Calculated properties

formula; space group; case; theory; remark; result
gaseous Si(OMe)3(dmp)⁺; -; doublet, cation of: (3-dimethylaminopropyl)trimethoxysilane; ωB97X-D3(BJ); -; zero point energy (ZPE) 8.126 eV
gaseous AlMe2Et; -; name: ethyldimethylaluminium; binary-encounter-Bethe (BEB) theory on Hartree-Fock orbitals with an ωB97M-V threshold; this method missed its lab check; peak electron-impact TICS 14.9 Å²
Mo/o-HfO₂/Mo stack in short circuit ((001)-oriented Pca2_1 film, (110)-oriented metal); -; 8 cation planes thick, bcc Mo strained to fit the film, abrupt single-domain model, polarization counted from cubic fluorite, with 1 O removed for each outermost cation at its top interface, polarized toward the top interface; TASK on r2SCAN+rVV10 geometries; the same calculation in HSE06 missed its lab check; "n-type SBH (polarization away from the interface) 2.14 eV; electron Schottky barrier height with polarization pointing toward the interface 0.85 eV; hole barrier height for polarization directed away from the interface 3.64 eV; hole Schottky barrier height with polarization pointing toward the interface 4.93 eV"
indium gallium oxide (amorphous, 1 In per 5 Ga); -; "Ga atom (with a share of the trapped electrons; neighbours O at 1.87, 1.88 and 1.93 Å; nearest metal Ga at 2.41 Å; 3.5 Å from the defect) at interstitial H (charge -1; as a hydroxyl; nearest metals Ga at 2.3 Å, Ga at 2.5 Å, Ga at 2.6 Å, Ga at 2.7 Å and Ga at 2.9 Å)"; LAK on r2SCAN geometries; "such values missed their lab check; a learned potential made the glass; metals trap two of the electrons, and in HSE06 such forms are almost never as stable as charge +1; includes a lasting rearrangement of the glass"; "⁷¹Ga C_Q -21.5 MHz; quadrupolar asymmetry parameter ηQ 0.62"
Al-for-Ge substitution in suspended single-layer GeS with puckered (phosphorene-like) structure; -; -; r2SCAN+rVV10; "a lower bound, as the guest's own compounds aren't counted; not checked against measurements"; "E^f(q = 0) at the Ge-rich limit, Al chemical potential set by bulk fcc Al -0.70 eV; E^f(q = 0) at the S-rich limit, Al chemical potential set by bulk fcc Al -1.03 eV"
(0001)-oriented α-Al₂O₃ with a hydroxylated surface (15.3 bridging OH sites/nm²); -; "band of the bend of OH bonded to two Al (the 3rd highest in wavenumber of 3 such; one mode per cell) at the reacting site before the step O-H* + HfBr4 → O-HfBr3* + HBr, computational cell 1.4 nm² in area"; PBEsol; "not checked against measurements; less sure, as it couples to atoms that were held; rough, from few k-points"; integrated IR absorption intensity per cell, summed over both in-plane polarisations 680 km/mol
Cl-terminated Si(111) (one Cl per top-layer Si atom); -; "F atom (bonded to Si of the surface; F-surface Si 1.61 Å) of reacted XeF2 (split into Xe (with no bond to the surface) and 2 × F (on Si)), at a coverage of 0.87/nm²"; r2SCAN+rVV10; other products may be lower; height above the topmost non-hydrogen atom of the adsorbate-free surface 0.3 angstrom
OH adsorbed on the MeCp-precovered Rh(211) surface (1.7 MeCp/nm²); -; slab area 1.78 × 10⁻¹⁴ cm² per cell; RPBE//rev-vdW-DF2; "the same calculation in rev-vdW-DF2 missed its lab check on clean surfaces; the layer has a lower arrangement that the search missed"; formation energy with H₂O(g) and H₂(g) as reference states -0.27 eV
decomposition of adsorbed Ir(CH₂CHCH₂)(CO)₃ to adsorbed Ir(CO)₃ and adsorbed CH₂CHCH₂ on Ir(211) with 5.5 preadsorbed H atoms per nm²; -; slab area 1.82 × 10⁻¹⁴ cm² per cell; r2SCAN+rVV10//rev-vdW-DF2; "the same calculation in rev-vdW-DF2 missed its lab check on clean surfaces' barriers; an adsorbed state may be short-lived; it may split as it lands; the barrier may be far too high, as the path may not begin at the reactant's lowest pose"; intrinsic activation energy of the surface step, from the adsorbed reactant 0.36 eV
InH₂(CH₃) + SiH₄ → InH₃ + SiH₃CH₃ (gas-phase ligand exchange); -; -; ωB97M-V//ωB97X-D3(BJ); -; "κ_Eck at 100 °C for the highest-lying TS 1.2; κ_Eck at 200 °C for the highest-lying TS 1.1; κ_Eck at 300 °C for the highest-lying TS 1.1; κ_Eck at 400 °C for the highest-lying TS 1"
Si-doped AlAs (F-43m, 6.8×10²⁰ cm⁻³, 3.12% of Al sites substituted); -; neutral dopants in a periodic supercell, undoped r2SCAN lattice parameters, without SOC; TASK on r2SCAN geometries; not checked against measurements; "band velocity at the Fermi surface normalized to the undoped band's (corrected for the dopant array's band folding) 0.87; Fermi-surface spectral weight of the unfolded band 81 %; Si-projected weight of the band at EF 12 %; site-projected band weight at the Fermi surface (replaced atom, before doping) 1.7 %"
gaseous iBu; -; name: isobutyl radical; binary-encounter-Bethe (BEB) theory on G0W0 levels//ωB97X-D3(BJ); not checked against measurements; peak position of the electron-impact ionization cross section 72 eV
gaseous S(OH)(OEt); -; name: ethoxo(hydroxo)sulfur; G0W0@ωB97X-D3(BJ)//ωB97X-D3(BJ); -; "binding energy of occupied level 7 counted down from the HOMO, degenerate levels counted once 14.7 eV; binding energy of occupied level 8 counted down from the HOMO, degenerate levels counted once 15.1 eV; binding energy of occupied level 9 counted down from the HOMO, degenerate levels counted once 16.0 eV; binding energy of occupied level 10 counted down from the HOMO, degenerate levels counted once 16.7 eV; binding energy of occupied level 11 counted down from the HOMO, degenerate levels counted once 18.1 eV"
C; Fd-3m; Au substitutional (Au_{C}), N↑ − N↓ equivalent to 2 μB at q = -1 and 1 μB at q = -2; DD-r2SCAN; -; "configuration-coordinate difference ΔQ between the q = -1 and q = -2 equilibrium geometries 1.23 amu^½ Å; maximum displacement of any atom between the q = -1 and q = -2 geometries 0.08 angstrom"
SiCl₃* dissociation to SiCl₂* and Cl* on Mo/Si-terminated t-MoSi₂(110); -; -; optB88-vdW//rev-vdW-DF2; not checked against measurements; energy of reaction with all species adsorbed separately -0.20 eV
hexagonal La₂O₃; P-3m1; N-N pair (N_{O}–N_{O}), charge -1, spin 1/2, on the O site with 6 La at a mean 2.73 Å and the O site with 4 La at a mean 2.39 Å, about Cs symmetry, nucleus: La with 6 O at 2.37 to 2.80 Å and 1 N at 2.74 Å, 2.74 Å from the atom with the most spin; r2SCAN on HSE06 geometries; "this charge is never the stable one; the isotropic part lacks core polarization"; "¹³⁹La isotropic hyperfine coupling constant -22.3 MHz; anisotropic HF constant b of ¹³⁹La (defined by A∥ = a + 2b) -1.86 MHz"
O vacancy near the interface of an amorphous Al₂O₃ layer on a MoS₂ monolayer; -; 6.2 Å into the amorphous Al2O3 from interface 1, total charge 0, reaction: the O vacancy + H2 → 2 H on its cations; HSE06+D3(BJ); "one path at one site in one model; may include a change elsewhere in the stack; more than one step, with one saddle converged; not checked against measurements"; activation energy for the reverse reaction, Ea,r 2.92 eV
amorphous In-Ga-Zn-O (In:Ga:Zn = 1:2:1); -; "O atom (bonded to 1 In, 2 Ga and 1 Zn; 2.94 Å from the defect) at an O vacancy (charge 0; the missing O was bonded to 1 In and 2 Ga; nearest metals Ga at 1.5 Å, Ga at 1.6 Å, In at 2.3 Å, Zn at 2.9 Å and Zn at 2.9 Å)"; HSE06 on r2SCAN geometries; "such values missed their lab check; a learned potential made the glass"; C_Q (e²qQ/h) of ¹⁷O 3.44 MHz
adlayer of CHC on aluminum-terminated ZrAl₃(110) with the D0₂₃ structure; -; slab area 1.47 × 10⁻¹⁴ cm² per cell; rev-vdW-DF2; "not checked against measurements; the surface itself rearranges"; "mean energy of formation per adsorbate from CH₄(g) and H₂(g) at 5.4 per nm² 2.94 eV; mean energy of formation per adsorbate from CH₄(g) and H₂(g) at 6.8 per nm² 3.06 eV; mean energy of formation per adsorbate from CH₄(g) and H₂(g) at 8.2 per nm² 3.21 eV; mean energy of formation per adsorbate from CH₄(g) and H₂(g) at 11.6 per nm² 3.43 eV"
wurtzite AlN; P63mc; Ti on Al's site, charge 0, spin 1/2, about Cs symmetry, nucleus: Ti with 4 N at 1.96 to 2.06 Å, part of the defect and with the most spin; DD-PBE0 on HSE06 geometries; -; spin-up minus spin-down electron count in the atom's Voronoi cell 0.869 electrons
dissociation of adsorbed MoOCl₄ into adsorbed MoCl₄ and O on the I-covered, Si-terminated Mo₃Si(110) surface (5.2 I nm⁻²); -; slab area 1.35 × 10⁻¹⁴ cm² per cell; r2SCAN+rVV10//rev-vdW-DF2; "the same calculation in rev-vdW-DF2 missed its lab check on clean surfaces' barriers; the layer rearranges into a higher form than its reference, and a lower one may exist; it binds differently on the clean surface"; transition-state destabilisation relative to the clean surface, both energies referenced to the gas (positive = less stable) 2.07 eV
monoclinic ZrO₂; -; Sr-Ta pair (Sr_{Zr}–Ta_{Zr}), charge 0, spin 1/2, about C1 symmetry, nucleus: Sr with 7 O at 2.33 to 2.47 Å, part of the defect, 2.38 Å from the atom with the most spin; HSE06; "this charge is never the stable one; the isotropic part lacks core polarization"; "isotropic HFC of ⁸⁷Sr -16.2 MHz; b(⁸⁷Sr) (hyperfine convention A∥ = a + 2b) -5.10 MHz"
bilayer WSSe with the S–S interface (Se–W–S/S–W–Se) and AbA BcB stacking; -; 1 GPa pressure applied perpendicular to the layers, first letter is the lowest site, anion sites in capitals; HSE06 on r2SCAN+rVV10 geometries; not checked against measurements; "zone-center VBM energy with the top-side vacuum level set to zero -4.887 eV; VBM weight on layer 1 from the bottom 47 %; VBM weight on layer 2 from the bottom 53 %; CBM at K vs. vacuum (top surface) -3.350 eV; layer 1 character of the conduction-band minimum (bottom layer = 1) 100 %; layer 2 character of the conduction-band minimum (bottom layer = 1) 0.00 %"
β-ZrF4(100) with one added ZrF4 unit; -; reaction Zr(CH3COO)* + F* + CH3COOH(g) → Zr(CH3COO)2* + HF(g) at the added Zr atom (originally bonded to 6 F), 1.54 nm² cell; r2SCAN+rVV10; not checked against measurements; ΔE of ligand uptake -0.35 eV
monoclinic HfO₂; P2₁/c; Sr-Ta pair (Sr_{Hf}–Ta_{Hf}), most stable geometry for each charge state; DD-r2SCAN; not checked against measurements; "charge-state -2 relaxation volume, Fermi level pinned to the valence band edge 13.2 Å3; relaxation volume ΔV_rel of the -2 charge state, Fermi energy at the conduction band edge 10.7 Å3"
pristine Ru(0001) slab; -; "band of the antisymmetric deformation of CH3 bonded to N (the lower in wavenumber of 2 such; 2 modes per cell) at the reacting site after the step Ti(NMe2)4 → Ti(NMe2)3* + NMe2*, computational cell 1.0 nm² in area"; PBEsol; "not checked against measurements; the product may have lower forms"; IR intensity per cell from the dynamic dipole normal to the surface 0.6 km/mol
gas-phase reaction WOCl₄ + PH₃ → WO(PH₂)Cl₃ + HCl; -; -; transition-state theory with Eckart tunneling on r2SCAN-D4//ωB97X-D3(BJ); the same calculation in ωB97M-V missed its lab check on rates; "log10 of the high-pressure-limit rate constant (cm³ molecule⁻¹ s⁻¹) at 100 °C -22.8; log10 of the high-pressure-limit rate constant (cm³ molecule⁻¹ s⁻¹) at 200 °C -20.8; log10 of the high-pressure-limit rate constant (cm³ molecule⁻¹ s⁻¹) at 300 °C -19.5; log10 of the high-pressure-limit rate constant (cm³ molecule⁻¹ s⁻¹) at 400 °C -18.5"
Nb₂O₅ (amorphous); -; reaction Nb-O + NH3 → Nb-NH2 + H-O of one molecule with one Nb-O bond, single site chosen for a low-energy product: bond length 1.86 Å, Nb under attack with 5 O neighbors, departing O with 2 Nb neighbors and a bond angle of 110°; r2SCAN+rVV10; "this method missed its lab check on reaction energies; a learned potential made the glass; other bonds change too; the search is unsure in glasses with a metal; the attacked bond doesn't fully break; counted from a lower form of the glass"; "change in Gibbs free energy on reaction at 1 bar per gaseous species and 25 °C -0.50 eV; change in Gibbs free energy on reaction at 1 bar per gaseous species and 400 °C 0.13 eV; change in Gibbs free energy on reaction at 1 bar per gaseous species and 900 °C 0.91 eV"
a-Ga₂O₃; -; "Ga atom (bonded to 4 O; 3.13 Å from the defect) at an O vacancy with one H 2.1 Å away (charge -1; as H on metal; the missing O was bonded to 3 Ga; the metals nearest to the vacant site are Ga at 1.4 Å, Ga at 1.6 Å, Ga at 2.2 Å, Ga at 3.2 Å and Ga at 3.6 Å)"; r2SCAN; "such values missed their lab check; a learned potential made the glass; metals trap two of the electrons"; "⁷¹Ga C_Q 30.1 MHz; quadrupolar asymmetry parameter ηQ 0.28"
indium zinc oxide (amorphous, 1 In per 5 Zn); -; "Zn atom (bonded to 4 O; to 5 O without the defect; 2.26 Å from the defect) at an O vacancy (charge +2; the missing O was bonded to 4 Zn; nearest metals Zn at 1.9 Å, Zn at 1.9 Å, Zn at 2.1 Å, Zn at 2.3 Å and Zn at 3.4 Å)"; r2SCAN; "such values missed their lab check; a learned potential made the glass; includes a lasting rearrangement of the glass"; "C_Q (e²qQ/h) of ⁶⁷Zn 36.7 MHz; quadrupolar asymmetry parameter ηQ 0.67"
IrAl; Pm-3m; Ti on Ir's site at the antiphase boundary on (110), with a shift of 1/2[1-11], after sliding sideways from the ideal structure; r2SCAN; "not checked against measurements; the reference site may not be converged; the guest's magnetic state differs between sites"; E_seg at the site nearest the fault plane, negative for binding -0.749 eV
individual Mn atom on the (111) surface of Pd; -; -; transition-state theory on PBEsol; the same calculation in r2SCAN+rVV10 missed its lab check on barriers; "hopping rate per path in the easiest direction at 25 °C 4.4e+10 s⁻¹; hopping rate per path in the easiest direction at 100 °C 9.9e+10 s⁻¹"